1. RbPbCuCl4 (P21/m): r²SCAN+rVV10 computed direct gap Eg^dir 2.82 eV, computed band gap including spin-orbit coupling 2.16 eV
2. KH7C3O3 (C2/m): HSE06 computed direct gap Eg^dir 6.06 eV, computed band gap including spin-orbit coupling 5.52 eV
3. CuNO3 (R-3c): HSE06 computed direct gap Eg^dir 1.63 eV, computed band gap including spin-orbit coupling 1.56 eV
4. C7H4N2O2Se (P2_1): HSE06 computed direct gap Eg^dir 2.80 eV, computed band gap including spin-orbit coupling 2.69 eV
5. Cr12Fe3S20 (P-1): HSE06 computed direct gap Eg^dir 0.50 eV
6. Ba3NP (Pmc2_1): HSE06 computed direct gap Eg^dir 1.69 eV, computed band gap including spin-orbit coupling 1.62 eV
7. ClCsI2Sn (Cm): HSE06 computed direct gap Eg^dir 0.70 eV, computed band gap including spin-orbit coupling 0.42 eV, computed minimum direct band gap with spin-orbit coupling 0.43 eV
8. Ag5Cl2S4V (Amm2): HSE06 computed direct gap Eg^dir 1.25 eV, computed band gap including spin-orbit coupling 1.24 eV